amorphous InGaZnO4 (a-InGaZnO4), O atom (bonded to 4 In; 3.18 Å from the defect) at an O vacancy holding one H (charge -1; as H on metal; the missing O was bonded to 1 In and 2 Zn; nearest metals Zn at 1.9 Å, In at 2.2 Å, Zn at 2.4 Å, Ga at 3.0 Å and Zn at 3.5 Å) by HSE06 on r2SCAN geometries (remark: such values missed their lab check; a learned potential made the glass; metals trap two of the electrons, and in HSE06 such forms are almost never as stable as charge +1) → C_Q(¹⁷O) 4.09 MHz
amorphous multicomponent oxide with In, Ga and Zn cations in a mole ratio of 2:2:1, O atom (bonded to 2 In and 1 Ga; 3.53 Å from the defect) at interstitial H (charge +1; as a hydroxyl; nearest metals Ga at 2.5 Å, Ga at 2.5 Å, In at 2.6 Å, Ga at 2.7 Å and In at 3.1 Å) by HSE06 on r2SCAN geometries (remark: such values missed their lab check; a learned potential made the glass; the sign means little, as η is near 1) → C_Q(¹⁷O) 4.54 MHz
non-crystalline In-Zn oxide of metal composition In:Zn = 5:1, O atom (bonded to 3 In and 1 Zn; to 2 In and 2 Zn without the defect; 2.89 Å from the defect) at an O vacancy holding two H (charge +2; as one H on metal and a hydroxyl; the missing O was bonded to 4 In and 1 Zn; nearest metals Zn at 2.0 Å, In at 2.3 Å, In at 2.6 Å, In at 2.7 Å and In at 2.8 Å) by HSE06 on r2SCAN geometries (remark: such values missed their lab check; a learned potential made the glass) → C_Q(¹⁷O) -2.65 MHz
amorphous In-Ga-Zn oxide (In:Ga:Zn = 1:1:2), O atom (bonded to 1 Ga and 3 Zn at 1.84 to 2.07 Å), defect-free, quenched sample 3 by LAK on r2SCAN geometries (remark: such values missed their lab check; a learned potential made the glass; the sign means little, as η is near 1) → C_Q(¹⁷O) 1.86 MHz
amorphous multicomponent oxide with In, Ga and Zn cations in a mole ratio of 3:1:2, O atom (bonded to 2 In and 2 Zn; 3.19 Å from the defect) at an O vacancy holding one H (charge +1; as H on metal; the missing O was bonded to 3 In; nearest metals In at 2.0 Å, In at 2.3 Å, In at 2.5 Å, Zn at 3.6 Å and In at 3.7 Å) by r2SCAN (remark: such values missed their lab check; a learned potential made the glass) → C_Q(¹⁷O) 2.77 MHz, EFG asymmetry parameter η 0.55
non-crystalline In-Ga oxide of metal composition In:Ga = 1:2, O atom (bonded to 3 Ga at 1.86 to 1.92 Å), defect-free, quenched sample 1 by HSE06 on r2SCAN geometries (remark: such values missed their lab check; a learned potential made the glass) → C_Q(¹⁷O) 5.15 MHz